Pb15TiO17 (Pmm2) by r2SCAN+rVV10 → exfoliation energy (E$_{exf}$) 29.5 meV Å⁻², layer exfoliation energy (ΔE$_{exf}$) 112 meV/atom, exfoliation energy of the unrelaxed monolayer 36.7 meV Å⁻²
wurtzite gallium mononitride, Al–Cd defect pair (Al$_\text{Ga}$–Cd$_\text{Ga}$) by HSE06 (remark: shallow levels aren't counted) → maximum stable defect charge q 0 e, lowest stable charge state q$_{min}$ -1 e